Relaxed structures from a DFT study of Ag on Zn's site in ZnS (F-43m)

They can include metastable forms and reference structures, such as a clean host or a free molecule. Learned potentials proposed many of the starting structures, and made any amorphous part.

A periodic cell (AgS128Zn127, charge +1, net moment 2 μB), relaxed in DD-r2SCAN (18.4% exact exchange):
256
Lattice="-10.7866 10.7866 10.7866 10.7866 -10.7866 10.7866 10.7866 10.7866 -10.7866" pbc="T T T"
Zn 5.393 5.394 -5.394
Zn 8.086 8.087 -5.39
S 12.135 6.746 -4.054
S 9.439 9.44 -4.055
S 6.745 12.136 -4.054
S 4.046 4.046 -4.042
S 14.831 4.046 -4.045
S 6.74 6.741 -4.045
S 4.045 14.832 -4.045
Zn 5.413 2.71 -2.704
Zn 10.786 2.696 -2.695
Zn 16.167 2.696 -2.694
Zn 2.71 5.413 -2.704
Zn 8.097 5.399 -2.7
Zn 13.479 5.397 -2.699
Zn 5.398 8.098 -2.7
Zn 10.787 8.093 -2.702
Zn 2.696 10.787 -2.695
Zn 8.092 10.788 -2.702
Zn 5.396 13.48 -2.699
Zn 2.696 16.168 -2.693
S 20.177 1.393 -1.394
S 12.134 4.049 -1.351
S 9.442 6.747 -1.352
S 6.746 9.443 -1.352
S 4.048 12.134 -1.351
S 9.44 1.349 -1.346
S 14.825 1.35 -1.346
S 4.064 1.362 -1.347
S 1.361 4.063 -1.347
S 6.752 4.053 -1.349
S 4.052 6.752 -1.349
S 1.348 9.44 -1.346
S 1.349 14.826 -1.346
Zn 5.411 0.005 0
Zn 10.786 0 0.003
Zn 8.097 2.702 0.001
Zn 13.475 2.701 0.001
Zn 2.778 2.778 -0.016
Zn 0.004 5.411 0
Zn 5.427 5.427 -0.007
Zn 10.786 5.398 -0.002
Zn 2.701 8.097 0.001
Zn 8.101 8.102 -0.005
Zn -0.001 10.786 0.003
Zn 5.397 10.787 -0.002
Zn 2.7 13.476 0.001
Ag -0.001 0 0.119
S 4.054 -1.344 1.348
S 17.518 1.344 1.348
S 12.133 1.351 1.35
S 9.442 4.05 1.35
S 14.828 4.047 1.349
S -1.345 4.053 1.347
S 12.135 6.744 1.348
S -1.352 9.439 1.35
S 4.049 9.442 1.35
S 1.35 12.134 1.35
S 6.743 12.136 1.348
S 4.047 14.829 1.349
S 1.344 17.52 1.347
S 9.439 -1.351 1.35
S 14.824 -1.352 1.35
S 6.748 1.352 1.35
S 1.468 1.466 1.374
S 4.093 4.093 1.359
S 1.351 6.748 1.35
S 6.761 6.762 1.354
S 9.443 9.444 1.351
Zn 5.404 -2.702 2.702
Zn 10.786 -2.7 2.698
Zn 2.728 0.003 2.709
Zn 8.096 0 2.697
Zn 13.476 0 2.697
Zn 18.844 -0.003 2.709
Zn 0.003 2.727 2.708
Zn 5.41 2.707 2.699
Zn 10.785 2.7 2.698
Zn 16.168 2.702 2.702
Zn -2.702 5.404 2.702
Zn 2.707 5.411 2.699
Zn 8.096 5.398 2.697
Zn 13.479 5.397 2.698
Zn -0.001 8.096 2.697
Zn 5.397 8.096 2.697
Zn 10.787 8.092 2.695
Zn 2.699 10.786 2.698
Zn 8.091 10.788 2.695
Zn -0.001 13.477 2.697
Zn 5.397 13.48 2.698
Zn 2.701 16.169 2.702
Zn -0.003 18.846 2.708
S 9.436 -4.049 4.049
S 1.342 -1.342 4.017
S 6.745 -1.349 4.045
S 12.132 -1.349 4.045
S -1.343 1.342 4.017
S 9.44 1.349 4.045
S 14.827 1.349 4.045
S 12.135 4.049 4.049
S 1.358 4.059 4.05
S -1.349 6.745 4.045
S 9.443 6.745 4.05
S -4.05 9.437 4.049
S 1.348 9.441 4.045
S 6.745 9.443 4.05
S -1.35 12.132 4.045
S 4.048 12.136 4.049
S 1.348 14.828 4.045
S -1.36 17.514 4.049
S 14.821 -4.052 4.051
S 17.512 -1.359 4.05
S 4.06 1.359 4.05
S 6.751 4.052 4.051
S 4.051 6.752 4.05
S -4.052 14.822 4.05
Zn 5.392 -5.393 5.394
Zn 10.791 -5.39 5.394
Zn 2.693 -2.693 5.383
Zn 8.093 -2.696 5.396
Zn 13.479 -2.694 5.393
Zn -0.001 0 5.386
Zn 5.402 -0.003 5.398
Zn 10.786 0 5.394
Zn 16.17 0.003 5.398
Zn -2.694 2.693 5.383
Zn 2.699 2.699 5.397
Zn 8.093 2.693 5.393
Zn 13.479 2.696 5.396
Zn -5.394 5.393 5.394
Zn -0.004 5.402 5.397
Zn 5.392 5.393 5.392
Zn 10.78 5.389 5.394
Zn -2.696 8.093 5.395
Zn 2.693 8.093 5.393
Zn 8.082 8.082 5.389
Zn -5.39 10.792 5.394
Zn -0.001 10.786 5.394
Zn 5.388 10.781 5.393
Zn -2.694 13.48 5.393
Zn 2.695 13.48 5.395
Zn 0.002 16.171 5.397
S 6.74 -4.046 6.742
S 12.131 -4.041 6.744
S 4.041 -1.349 6.732
S 9.437 -1.347 6.743
S 14.828 -1.348 6.742
S 1.346 1.346 6.732
S 6.744 1.348 6.742
S 12.135 1.347 6.743
S -1.35 4.041 6.732
S 4.045 4.045 6.741
S 9.44 4.041 6.744
S -4.046 6.741 6.742
S 1.347 6.744 6.741
S 6.739 6.74 6.744
S -1.348 9.438 6.742
S 4.04 9.441 6.743
S 9.435 9.436 6.744
S -4.041 12.132 6.743
S 1.346 12.135 6.742
S -1.348 14.829 6.741
S 9.436 -6.744 6.751
S 12.136 6.743 6.751
S -6.743 9.436 6.751
S 6.741 12.137 6.75
Zn 10.825 -8.06 8.08
Zn 8.089 -5.382 8.093
Zn 5.389 -2.693 8.087
Zn 10.786 -2.69 8.092
Zn 2.693 -0.002 8.085
Zn 8.09 -0.001 8.092
Zn -0.002 2.694 8.085
Zn 5.387 2.689 8.087
Zn 10.786 2.689 8.092
Zn -2.694 5.39 8.087
Zn 2.688 5.388 8.087
Zn 8.075 5.373 8.082
Zn -5.382 8.09 8.093
Zn -0.001 8.09 8.092
Zn 5.372 8.076 8.082
Zn 10.747 8.06 8.08
Zn 8.058 10.748 8.079
Zn -8.059 10.825 8.079
Zn -2.69 10.787 8.092
Zn 2.688 10.786 8.092
S 6.741 -6.742 9.437
S 4.044 -4.045 9.435
S 9.436 -4.04 9.44
S 1.348 -1.349 9.434
S 6.737 -1.348 9.436
S -1.349 1.348 9.434
S 4.039 1.343 9.434
S 9.437 1.346 9.441
S -4.046 4.045 9.435
S 1.343 4.039 9.434
S 6.733 4.034 9.438
S -6.742 6.742 9.437
S -1.348 6.737 9.436
S 4.033 6.733 9.438
S 9.424 6.723 9.44
S -9.392 9.393 9.393
S -4.04 9.437 9.44
S 1.346 9.438 9.441
S 6.722 9.425 9.439
Zn 8.062 -8.063 10.824
Zn 5.385 -5.386 10.793
Zn 2.694 -2.695 10.785
Zn 8.085 -2.69 10.787
Zn -0.001 0 10.782
Zn 5.388 0 10.785
Zn -2.696 2.695 10.785
Zn 2.684 2.685 10.782
Zn 8.084 2.689 10.787
Zn -5.386 5.386 10.793
Zn -0.001 5.389 10.785
Zn 5.358 5.359 10.78
Zn 10.781 5.375 10.786
Zn 8.007 8.008 10.77
Zn -8.063 8.063 10.824
Zn -2.69 8.086 10.787
Zn 2.689 8.085 10.787
Zn 5.374 10.782 10.786
S 6.739 -4.043 12.135
S 4.042 -1.349 12.135
S 1.342 1.343 12.137
S 6.736 1.344 12.136
S -1.35 4.042 12.135
S 4.024 4.025 12.14
S 9.434 4.039 12.137
S -4.043 6.739 12.135
S 1.344 6.737 12.136
S 6.692 6.693 12.146
S 9.317 9.32 12.161
Zn 5.389 -2.693 13.484
Zn 2.694 -0.001 13.482
Zn 8.086 0 13.485
Zn -0.002 2.695 13.482
Zn 5.388 2.69 13.484
Zn -2.694 5.389 13.485
Zn 2.689 5.389 13.484
Zn 8.079 5.376 13.485
Zn 5.375 8.079 13.485
S 6.741 -6.742 14.828
S 4.043 -4.043 14.837
S 1.347 -1.348 14.837
S -1.349 1.348 14.837
S 4.041 1.343 14.837
S -4.044 4.043 14.837
S 1.342 4.041 14.837
S -6.743 6.742 14.828
Zn 2.695 -2.695 16.179
Zn -0.001 0 16.177
Zn -2.696 2.695 16.179
Zn 2.703 2.704 16.176
S 1.35 1.35 17.531

A periodic cell (AgS128Zn127, net moment 1 μB), relaxed in DD-r2SCAN (18.4% exact exchange):
256
Lattice="-10.7866 10.7866 10.7866 10.7866 -10.7866 10.7866 10.7866 10.7866 -10.7866" pbc="T T T"
Zn 5.391 5.392 -5.392
Zn 8.089 8.089 -5.405
S 6.744 6.744 -4.051
S 12.132 6.75 -4.06
S 9.441 9.441 -4.065
S 6.749 12.133 -4.06
S 4.046 4.047 -4.038
S 9.44 4.045 -4.047
S 14.823 4.051 -4.048
S 4.05 14.823 -4.048
Zn 5.407 2.704 -2.698
Zn 10.787 2.699 -2.695
Zn 16.167 2.705 -2.695
Zn 2.703 5.408 -2.698
Zn 8.097 5.401 -2.702
Zn 13.475 5.403 -2.704
Zn 5.4 8.097 -2.702
Zn 10.786 8.096 -2.709
Zn 2.699 10.787 -2.695
Zn 8.096 10.786 -2.71
Zn 5.403 13.475 -2.704
Zn 2.705 16.168 -2.695
S 6.753 4.055 -1.35
S 12.132 4.054 -1.35
S 4.055 6.754 -1.35
S 9.443 6.751 -1.354
S 6.75 9.443 -1.354
S 4.053 12.132 -1.35
S 4.065 1.358 -1.347
S 9.44 1.351 -1.346
S 14.823 1.353 -1.347
S 1.358 4.066 -1.347
S 1.351 9.44 -1.346
S 1.352 14.824 -1.347
Ag -0.001 0 -0.001
Zn 5.404 0 0.001
Zn 10.786 0 0.001
Zn 16.168 0 0.001
Zn 8.095 2.704 0.002
Zn 13.477 2.704 0
Zn 2.763 2.763 -0.015
Zn -0.001 5.404 0.001
Zn 5.425 5.425 -0.005
Zn 10.786 5.403 0.001
Zn 2.704 8.095 0.002
Zn 8.103 8.103 -0.002
Zn -0.001 10.787 0.001
Zn 5.402 10.787 0.001
Zn 2.704 13.478 0
Zn -0.001 16.169 0.001
S 6.749 1.353 1.348
S 12.132 1.351 1.347
S 17.507 1.358 1.348
S 1.352 6.749 1.348
S 1.351 12.133 1.347
S 1.358 17.507 1.348
S 1.454 1.455 1.357
S 4.09 4.091 1.354
S 9.44 4.054 1.352
S 14.819 4.055 1.352
S 6.762 6.762 1.355
S 12.129 6.751 1.355
S 4.053 9.441 1.352
S 9.444 9.444 1.357
S 6.75 12.13 1.355
S 4.055 14.82 1.352
Zn 2.714 0.008 2.672
Zn 8.094 0 2.694
Zn 13.478 0 2.694
Zn 18.858 -0.008 2.672
Zn 0.007 2.714 2.672
Zn 5.405 2.705 2.696
Zn 10.786 2.699 2.697
Zn 16.165 2.704 2.7
Zn 2.705 5.405 2.696
Zn 8.097 5.403 2.705
Zn 13.475 5.401 2.704
Zn 0 8.094 2.694
Zn 5.403 8.098 2.705
Zn 10.786 8.096 2.711
Zn 2.699 10.786 2.697
Zn 8.096 10.787 2.711
Zn -0.001 13.479 2.694
Zn 5.4 13.476 2.704
Zn 2.703 16.165 2.7
Zn -0.008 18.859 2.672
S 14.823 -4.051 4.049
S 9.44 -4.045 4.049
S 17.517 -1.353 4.04
S 1.343 -1.344 4.004
S 6.748 -1.348 4.044
S 12.132 -1.348 4.044
S -1.344 1.344 4.004
S 9.44 1.348 4.044
S 14.824 1.348 4.044
S 4.055 1.353 4.039
S 12.132 4.045 4.049
S 1.352 4.056 4.039
S 6.75 4.051 4.049
S -1.349 6.749 4.044
S 4.05 6.75 4.049
S -4.046 9.441 4.049
S 1.348 9.44 4.044
S -1.349 12.133 4.044
S 4.045 12.133 4.049
S -4.051 14.823 4.049
S 1.347 14.825 4.044
S -1.354 17.517 4.04
S 9.44 6.75 4.062
S 6.749 9.44 4.062
Zn 5.391 -5.392 5.394
Zn 10.787 -5.39 5.4
Zn 2.688 -2.688 5.368
Zn 8.092 -2.695 5.395
Zn 13.481 -2.694 5.393
Zn -0.001 0 5.363
Zn 5.396 -0.001 5.388
Zn 10.786 0 5.394
Zn 16.176 0 5.388
Zn -2.689 2.688 5.368
Zn 2.697 2.697 5.381
Zn 8.091 2.694 5.393
Zn 13.48 2.695 5.395
Zn -5.392 5.392 5.394
Zn -0.001 5.396 5.388
Zn 5.394 5.395 5.394
Zn 10.786 5.39 5.4
Zn -2.695 8.093 5.395
Zn 2.693 8.092 5.393
Zn 8.098 8.098 5.42
Zn -5.391 10.787 5.4
Zn -0.001 10.787 5.394
Zn 5.39 10.786 5.4
Zn -2.694 13.482 5.393
Zn 2.694 13.48 5.395
Zn 0 16.177 5.388
S 9.433 -6.73 6.748
S 6.735 -4.036 6.739
S 12.134 -4.038 6.744
S 4.036 -1.346 6.726
S 9.438 -1.346 6.744
S 14.832 -1.346 6.739
S 1.345 1.345 6.722
S 6.741 1.346 6.739
S 12.134 1.346 6.744
S -1.347 4.037 6.726
S 4.042 4.043 6.736
S 9.438 4.038 6.744
S -4.037 6.736 6.738
S 1.345 6.741 6.739
S 6.739 6.74 6.748
S 12.139 6.73 6.748
S -6.731 9.434 6.748
S -1.347 9.438 6.744
S 4.037 9.439 6.744
S -4.038 12.135 6.744
S 1.346 12.135 6.744
S 6.73 12.14 6.748
S 9.442 9.443 6.784
Zn 10.778 -8.072 8.116
Zn 8.081 -5.381 8.092
Zn 5.383 -2.689 8.083
Zn 10.786 -2.692 8.094
Zn 2.69 0 8.077
Zn 8.087 0 8.091
Zn 0 2.69 8.077
Zn 5.385 2.689 8.084
Zn 10.786 2.692 8.094
Zn -2.689 5.383 8.083
Zn 2.689 5.386 8.084
Zn 8.082 5.379 8.088
Zn -5.382 8.081 8.092
Zn -0.001 8.087 8.091
Zn 5.378 8.083 8.088
Zn 10.794 8.072 8.116
Zn -8.072 10.779 8.116
Zn -2.693 10.787 8.094
Zn 2.692 10.787 8.094
Zn 8.071 10.794 8.116
S 9.331 -9.331 9.431
S 6.695 -6.696 9.434
S 4.024 -4.024 9.433
S 9.433 -4.037 9.44
S 1.342 -1.342 9.431
S 6.732 -1.346 9.436
S -1.343 1.342 9.431
S 4.035 1.343 9.433
S 9.435 1.346 9.441
S -4.025 4.024 9.433
S 1.343 4.036 9.433
S 6.731 4.033 9.436
S -6.696 6.696 9.434
S -1.346 6.733 9.436
S 4.033 6.731 9.436
S 9.428 6.721 9.44
S -9.332 9.331 9.431
S -4.038 9.434 9.44
S 1.346 9.435 9.441
S 6.72 9.428 9.44
Zn 8.022 -8.023 10.803
Zn 5.361 -5.361 10.793
Zn 2.682 -2.683 10.79
Zn 8.082 -2.691 10.786
Zn -0.001 0 10.787
Zn 5.383 0 10.787
Zn -2.684 2.683 10.79
Zn 2.683 2.683 10.785
Zn 8.082 2.691 10.788
Zn -5.362 5.361 10.793
Zn -0.001 5.384 10.787
Zn 5.361 5.362 10.781
Zn -8.024 8.023 10.803
Zn 8.023 8.023 10.772
Zn -2.692 8.082 10.786
Zn 2.691 8.082 10.788
S 9.428 -6.721 12.135
S 6.731 -4.033 12.138
S 4.035 -1.343 12.142
S 9.435 -1.346 12.134
S 1.342 1.342 12.144
S 6.732 1.346 12.138
S -1.344 4.036 12.142
S 4.024 4.024 12.141
S 9.434 4.037 12.135
S -4.034 6.731 12.138
S 1.345 6.733 12.138
S 6.695 6.696 12.141
S 9.331 9.332 12.144
S -6.721 9.428 12.135
S -1.347 9.435 12.134
S 4.037 9.434 12.135
Zn 8.082 -5.379 13.486
Zn 5.385 -2.689 13.49
Zn 2.69 0 13.497
Zn 8.087 0 13.483
Zn -0.001 2.69 13.497
Zn 5.383 2.689 13.492
Zn -2.69 5.386 13.49
Zn 2.688 5.383 13.492
Zn 8.081 5.381 13.483
Zn -5.379 8.083 13.486
Zn 0 8.087 13.483
Zn 5.381 8.081 13.483
S 6.739 -6.74 14.826
S 4.042 -4.043 14.838
S 4.036 1.346 14.848
S -4.043 4.043 14.838
S 1.346 4.037 14.848
S -6.74 6.74 14.826
S 1.345 -1.345 14.853
S -1.346 1.345 14.853
Zn 2.697 -2.697 16.193
Zn -0.001 0 16.212
Zn -2.698 2.697 16.193
Zn 2.688 2.688 16.206
S 1.343 1.344 17.57

A periodic cell (AgS128Zn127, charge -1), relaxed in DD-r2SCAN (18.4% exact exchange):
256
Lattice="-10.7866 10.7866 10.7866 10.7866 -10.7866 10.7866 10.7866 10.7866 -10.7866" pbc="T T T"
S 9.344 9.345 -9.344
Zn 10.764 8.083 -8.082
Zn 8.082 10.765 -8.082
S 9.434 6.713 -6.713
S 6.712 9.435 -6.713
Zn 5.39 5.391 -5.391
Zn 10.787 5.381 -5.381
Zn 8.086 8.086 -5.397
Zn 5.38 10.788 -5.381
S 4.044 4.045 -4.044
S 9.439 4.034 -4.034
S 14.826 4.048 -4.047
S 6.738 6.739 -4.039
S 12.136 6.741 -4.043
S 4.033 9.44 -4.034
S 9.438 9.439 -4.05
S 6.74 12.137 -4.043
S 4.047 14.827 -4.047
Zn 5.386 2.692 -2.691
Zn 10.788 2.69 -2.689
Zn 16.184 2.7 -2.7
Zn 2.691 5.387 -2.691
Zn 8.089 5.392 -2.696
Zn 13.482 5.395 -2.696
Zn 5.391 8.09 -2.696
Zn 10.785 8.092 -2.704
Zn 2.689 10.789 -2.689
Zn 8.091 10.786 -2.704
Zn 5.394 13.483 -2.696
Zn 2.7 16.184 -2.7
S 4.042 1.352 -1.351
S 1.351 4.043 -1.351
S 9.435 1.345 -1.345
S 14.836 1.348 -1.348
S 6.742 4.046 -1.35
S 12.136 4.044 -1.346
S 4.045 6.743 -1.35
S 9.44 6.743 -1.35
S 1.345 9.436 -1.345
S 6.742 9.441 -1.349
S 4.043 12.137 -1.346
S 1.347 14.837 -1.348
Ag -0.001 0 0.001
Zn 5.373 0 0
Zn 10.786 0 0
Zn 16.199 0 0
Zn 2.703 2.704 0.022
Zn 8.082 2.695 0.001
Zn 13.49 2.695 -0.001
Zn -0.001 5.374 0
Zn 5.405 5.406 0
Zn 10.786 5.393 0
Zn 2.694 8.083 0.001
Zn 8.096 8.097 -0.002
Zn -0.001 10.787 0
Zn 5.393 10.787 0
Zn 2.694 13.491 -0.001
Zn -0.001 16.199 0
S 9.435 -1.345 1.346
S 14.836 -1.348 1.348
S 6.736 1.348 1.349
S 12.137 1.345 1.346
S 9.436 4.044 1.346
S 1.347 6.737 1.349
S 6.752 6.753 1.348
S -1.346 9.436 1.346
S 4.043 9.437 1.346
S 1.345 12.138 1.346
S -1.349 14.837 1.348
S 4.042 -1.352 1.352
S 1.441 1.442 1.443
S 17.53 1.352 1.352
S -1.352 4.043 1.352
S 14.829 4.046 1.35
S 4.073 4.074 1.352
S 12.132 6.743 1.35
S 9.441 9.441 1.351
S 6.742 12.133 1.35
S 4.045 14.83 1.35
S 1.351 17.531 1.352
Zn 5.386 -2.692 2.692
Zn 10.788 -2.69 2.69
Zn 16.184 -2.7 2.701
Zn 2.703 0.022 2.705
Zn 8.082 0.001 2.695
Zn 13.49 -0.001 2.695
Zn 0.021 2.704 2.705
Zn 5.388 2.7 2.701
Zn 10.784 2.69 2.69
Zn 16.186 2.692 2.692
Zn -2.692 5.386 2.692
Zn 2.7 5.389 2.701
Zn 8.089 5.395 2.697
Zn 13.482 5.392 2.697
Zn 0 8.083 2.695
Zn 5.394 8.09 2.697
Zn 10.787 8.092 2.704
Zn -2.69 10.789 2.69
Zn 2.689 10.785 2.69
Zn 8.091 10.788 2.704
Zn -0.002 13.491 2.695
Zn 5.391 13.483 2.697
Zn -2.701 16.184 2.701
Zn 2.691 16.187 2.692
S 4.044 -4.045 4.045
S 9.439 -4.034 4.035
S 14.826 -4.048 4.048
S 1.351 -1.352 4.043
S 6.743 -1.35 4.046
S 12.136 -1.346 4.044
S 9.436 1.346 4.044
S -1.352 1.352 4.043
S 14.829 1.35 4.046
S -4.046 4.045 4.045
S 6.746 4.048 4.048
S 12.133 4.034 4.035
S -1.351 6.743 4.046
S 4.047 6.747 4.048
S 9.436 6.741 4.044
S -4.035 9.44 4.035
S 1.345 9.437 4.044
S 6.74 9.437 4.044
S -1.347 12.137 4.044
S 4.033 12.134 4.035
S -4.049 14.827 4.048
S 1.349 14.83 4.046
S 4.073 1.352 4.074
S 1.351 4.074 4.074
Zn 5.39 -5.391 5.392
Zn 10.787 -5.381 5.381
Zn 2.691 -2.692 5.387
Zn 8.089 -2.696 5.392
Zn 13.482 -2.696 5.395
Zn -0.001 0 5.374
Zn 5.405 -0.001 5.406
Zn 10.786 0 5.394
Zn -2.692 2.692 5.387
Zn 2.7 2.7 5.389
Zn 8.089 2.697 5.395
Zn 13.482 2.697 5.392
Zn -5.392 5.391 5.392
Zn -0.002 5.406 5.406
Zn 5.395 5.396 5.396
Zn 10.785 5.381 5.381
Zn -2.697 8.09 5.392
Zn 2.696 8.09 5.395
Zn 8.094 8.095 5.401
Zn -5.382 10.788 5.381
Zn -0.001 10.787 5.394
Zn 5.38 10.786 5.381
Zn -2.697 13.483 5.395
Zn 2.696 13.483 5.392
S 9.434 -6.713 6.713
S 6.738 -4.04 6.739
S 12.136 -4.043 6.741
S 4.045 -1.35 6.744
S 9.44 -1.35 6.744
S 1.347 1.348 6.737
S 12.132 1.35 6.744
S -1.351 4.046 6.744
S 4.047 4.048 6.747
S 9.436 4.043 6.741
S -4.041 6.739 6.739
S 6.741 6.742 6.742
S 12.138 6.713 6.713
S -6.714 9.435 6.713
S -1.351 9.441 6.744
S 4.043 9.437 6.741
S 9.434 9.435 6.745
S -4.044 12.137 6.741
S 1.349 12.133 6.744
S 6.712 12.139 6.713
S 6.752 1.347 6.753
S 1.346 6.753 6.753
Zn 10.764 -8.082 8.083
Zn 8.086 -5.398 8.087
Zn 5.391 -2.696 8.091
Zn 10.785 -2.704 8.092
Zn 2.694 0.001 8.083
Zn 8.096 -0.002 8.097
Zn 0 2.695 8.083
Zn 5.394 2.697 8.091
Zn 10.787 2.704 8.092
Zn -2.697 5.392 8.091
Zn 2.696 5.395 8.091
Zn 8.094 5.4 8.095
Zn -5.398 8.086 8.087
Zn -0.003 8.097 8.097
Zn 5.4 8.095 8.095
Zn 10.808 8.083 8.083
Zn -8.083 10.765 8.083
Zn -2.705 10.786 8.092
Zn 2.703 10.788 8.092
Zn 8.082 10.809 8.083
S 9.344 -9.344 9.345
S -9.345 9.345 9.345
S 6.712 -6.713 9.435
S 9.438 -4.05 9.439
S 4.033 -4.034 9.44
S 1.345 -1.345 9.436
S 6.742 -1.35 9.441
S -1.346 1.345 9.436
S 4.043 1.346 9.437
S 9.441 1.351 9.442
S -4.035 4.034 9.44
S 1.345 4.044 9.437
S 6.74 4.043 9.437
S -6.714 6.713 9.435
S -1.351 6.743 9.441
S 4.043 6.741 9.437
S 9.434 6.744 9.435
S -4.051 9.439 9.439
S 1.35 9.441 9.442
S 6.743 9.435 9.435
Zn 8.082 -8.082 10.765
Zn 5.38 -5.381 10.788
Zn 2.689 -2.69 10.789
Zn 8.091 -2.704 10.786
Zn -0.001 0 10.787
Zn 5.393 0 10.787
Zn -2.691 2.69 10.789
Zn 2.689 2.69 10.785
Zn 8.091 2.704 10.788
Zn -5.382 5.381 10.788
Zn -0.001 5.393 10.787
Zn 5.38 5.381 10.786
Zn -8.083 8.083 10.765
Zn -2.705 8.092 10.786
Zn 2.703 8.092 10.788
Zn 8.082 8.083 10.809
S 6.74 -4.043 12.137
S 4.043 -1.346 12.137
S 1.345 1.345 12.138
S 6.742 1.35 12.133
S -1.347 4.044 12.137
S 4.033 4.034 12.134
S -4.044 6.741 12.137
S 1.349 6.743 12.133
S 6.712 6.713 12.139
Zn 5.394 -2.696 13.483
Zn 2.694 -0.001 13.491
Zn -0.002 2.695 13.491
Zn 5.391 2.697 13.484
Zn -2.697 5.395 13.483
Zn 2.696 5.392 13.484
S 4.047 -4.048 14.827
S 1.347 -1.348 14.837
S -1.349 1.348 14.837
S 4.045 1.35 14.83
S -4.049 4.048 14.827
S 1.349 4.046 14.83
Zn 2.7 -2.7 16.185
Zn -0.001 0 16.2
Zn -2.701 2.7 16.185
Zn 2.691 2.692 16.187
S 1.351 1.352 17.531
